isolated neutral Ne–Nb diatomic system, lowest state identified, atoms colliding head-on, vs. initial relative kinetic energy by scalar-relativistic ωB97M-V (remark: not checked against measurements) => apsis of the collision at 1000 eV 0.4706 angstrom, apsis of the collision at 3000 eV 0.3072 angstrom
chlorine-passivated germanium (111) surface, reaction SiCl2(g) + Cl* → SiCl3* (insertion in a surface bond) at a surface Ge atom, 1.25 nm² slab cell by r²SCAN+rVV10 (remark: not checked against measurements) => adsorption energy prior to reaction, negative for binding -0.28 eV, product energy referenced to the separated reactants -1.69 eV
dissociative electron capture by Bi(OH) in the gas phase to form Bi⁻ and OH by ωB97M-V//ωB97X-D3(BJ) (remark: not checked against measurements) => E_th (thermochemical, 0 K) 1.62 eV
single Cu adatom on Ru(0001) with Ga in a quarter of its top layer by r²SCAN+rVV10 (remark: this method missed its lab check on metal adatoms; the slab's magnetism may be an artefact; the added element's arrangement is assumed) => E_ads (vs. isolated atom, negative = bound) -3.434 eV
Ce-doped polar orthorhombic Hf0.5Zr0.5O2 (Pca2₁) with Ce on 6.25% of cation sites, 0% biaxially strained (001) film, disorder represented by a single Hf15Zr15Ce2O64 SQS, concerted polarization flip via Pbcm as the oxygens pass between cations from one side of their plane to the other by r²SCAN+rVV10 => average relative displacement of anions and cations on polarization reversal 0.714 angstrom, path-averaged dynamical charge of the anion -2.04 e
the reaction Mo(CO)3* → Mo(CO)2* + CO* on Si-terminated hexagonal MoSi2(10-11) by harmonic transition-state theory on rev-vdW-DF2 (remark: this method missed its lab check on barriers; no saddle, and the path may rise further) => log10 of the forward rate constant in s⁻¹ at 200 °C 7.8, log10 of the forward rate constant in s⁻¹ at 300 °C 8.8, log10 of the forward rate constant in s⁻¹ at 400 °C 9.4
an extra Ga atom in amorphous Al2O3, charge +3, mean over cells' lowest sites by r2SCAN meta-GGA (remark: a learned potential made the glass) => net atomic charge of Ga from Bader analysis 1.97 e, total spin magnetic moment 0 μB
4H-SiC, substitutional gadolinium on the silicon site (Gd_Si), 4H polytype, quasicubic silicon site, -1 charge state, defect density 1 × 10²⁰ cm⁻³, without phonon-electron scattering by HSE06 (partly with r²SCAN force constants) + T-matrix and Boltzmann transport (remark: the same calculation in r2SCAN missed its lab check on dopants that give free carriers; the defect's scattering is probably a little low; from a small supercell, whose images affect the defect strongly) => phonon thermal conductivity normal to the c-axis at 300 K 142 W/mK, phonon thermal conductivity parallel to the c-axis at T = 300 K 124 W/mK